First-principles data

rhombohedral RaIn2Br6 (space group #146)
functional: SOGGA
remark: doubtful: it includes the strain energy of another functional's geometry
ΔEf: -1.26 eV atom⁻¹